## the aqueous cleavage of the Si-C bond of Si(OH)F2-CH2SiH3 (a cluster model of SiC or SiCO) by NH2O⁻, 3 further explicit waters, etchant at 1 mol/L, associative path
DLPNO-CCSD(T)/CBS//B3LYP-D4 plus ωB97M-V/SMD solvation results
remark: this method missed its lab check; the change with temperature is unreliable
base-10 logarithm of the per-bond Eyring rate in s⁻¹ at 80 °C and an etchant concentration of 1 mol L⁻¹: -5.8

## aqueous cleavage of the Ge-H bond of Ge(GeH3)3-H (a cluster model of germanium) by HF with H3O⁺, 3 extra explicit H2O, [preassociated etchant] = 1 M, direct route, no adduct
LC-ωPBE-D3(BJ)/SMD//B3LYP-D4 results
remark: this method missed its lab check; the change with temperature is unreliable; ωB97M-V's barriers for Ge and SiGe are far above those from measured etch rates
log10 of the Eyring rate constant per bond (s⁻¹) at 80 °C and 1 M preassociated etchant: -8.7